magnesia (MgO) (space group Fm3̄m, no. 225), F on the O site (FO); HSE; r_min(F–Mg), charge state q = +1 2.20 Å; distance of the F atom from the lattice site, charge +1 0.01 Å